Formula & Space group & System & Functional & Remark & Surface energy [J/m2] \\
\hline
SrPd$_{3}$Bi$_{2}$ & C2/m & (111) facet & r2SCAN & - & 0.77 \\
YCu$_{2}$Te$_{3}$ & C2/m & (10$\bar{1}$) facet & r2SCAN+rVV10 & - & 0.39 \\
ScBe$_{5}$ & P6/mmm & (10$\bar{1}$0) facet & r2SCAN & - & 2.28 \\
MgCdSeS & Pca2$_{1}$ & (010) facet & r2SCAN & - & 0.39 \\
Mg$_{3}$Rh$_{2}$Cd$_{3}$ & R3m & (02$\bar{2}$1) facet & r2SCAN & - & 1.00 \\
YBiTe$_{3}$ & R3m & (11$\bar{2}$0) facet & r2SCAN+rVV10 & - & 0.67 \\
GaAlSe3 & Cc & (021) surface & r2SCAN & - & 0.49 \\
Ti$_{6}$Ga$_{2}$N & P$\bar{3}$m1 & (02$\bar{2}$1) facet & r2SCAN & - & 2.06 \\
BaMn$_{2}$O$_{3}$ & Immm & (105) facet & r2SCAN & - & 0.97 \\
ScIrCu & Imma & (011) facet & r2SCAN & - & 1.98 \\
Ba$_{7}$Ir$_{6}$O$_{19}$ & C2/m & (001) facet & r2SCAN & - & 0.59 \\
LiTaTeO$_{6}$ & R3 & (01$\bar{1}$2) facet & r2SCAN & may be polar & 1.40 \\
Pd5B & P21/c & (010) surface & r2SCAN & - & 1.57 \\
Ti2CuGa & P4/mmm & (001) surface & r2SCAN & - & 2.17 \\
MgCu3 & Pmmn & (021) surface & r2SCAN & - & 1.35 \\
PdCu$_{5}$Ga$_{2}$ & P$\bar{4}$m2 & (113) facet & r2SCAN & - & 1.40 \\